First-principles data

According to PBEsol, PtSiP2 (space group P-4m2) has an average volume per atom of 18 Å3/atom. At the PBEsol level, Sn3C (space group R-3m) shows an average volume per atom of 21 Å3/atom.